When hexafluoroacetylacetone (enol) adsorbed on TiN(111), with a full layer of O in the places of the next N, and H on one O in three (molecularly adsorbed at 1.08 per nm²) is calculated with rev-vdW-DF2 (remark: an idealized termination; a bond of the surface opens), the shortest interfacial O-Ti bond, adsorbate O to substrate Ti is 1.91 Å.